Simulation summary

* HfSiC$_{2}$ (space group P3m1): DFT (LDA) effective mass of electrons 0.70 m0
* TaNbO$_{5}$ (space group P2$_{1}$/m), -1.2% uniaxial strain parallel to [010]: DFT-PBE effective mass of electrons 0.72 m0
* ScPbSbBr$_{2}$ (space group P-6m2): r²SCAN+rVV10 effective mass of electrons 0.43 m0
* InGaAl5As7 (space group Cm), +1% uniaxial strain along [010]: DFT-PBE effective mass of electrons 0.07 m0